First-principles data

Formula  Space group  Theory  Isochoric specific heat at 298 K [J/(g K)]
K2MnSe2  Ibam  r2SCAN+rVV10  0.413